DFT results

Compound & Symmetry & Theory & net spin moment [μ_B/atom] \\
\hline
U2Ni2Bi & P4/mbm & r²SCAN & 0.00 \\
RbSrF3 & P21/m & r²SCAN & 0.00 \\
RbTl4F5 & I-4 & PBE0 & 0.00 \\
Ni2Os3W & Pm, #6 & GGA-PBE & 0.00 \\
Au2Cl3I & Cc, #9 & r²SCAN & 0.00 \\
BeSiYb & P6_3/mmc, #194 & r²SCAN & 0.01 \\
La(OH)3·5H2O & Cm, #8 & r2SCAN+rVV10 & 0.00 \\
CoNa2O7P2 & C2/c, #15 & HSE & 0.00 \\
AcO4Pa & R-3m, #166 & r²SCAN & 0.00 \\
Cl3MnRb & Pm-3m, #221 & r2SCAN+U & 0.00 \\
BiFe3O3(TeO3)3 & R3c & r2SCAN+U & 0.00 \\
Fe2HgO6V & P-1, #2 & r2SCAN+U & 0.00 \\